Simulation summary

- BiTaSe4 (C2/c): DFT (PBE) mean electron mass 0.38 m_e
- titanium tantalum boride (TiTaB2) (#166), using the TiTaC2 cell parameters: DFT (PBE) mean distance to the nearest neighbour 2.195 Å, mean distance from the B site to its 6 nearest neighbours 2.206 Å